Ti-site Ru at the (131) twin boundary in the C54 phase of TiSi2, substituting on the most compressed Ti site, one solute atom per 0.73 nm², with a the shortest axis and c the longest; r2SCAN meta-GGA (remark: not checked against measurements); segregation energy from substitutional solution in the TiSi2 bulk (negative when the solute is bound): 0.38 eV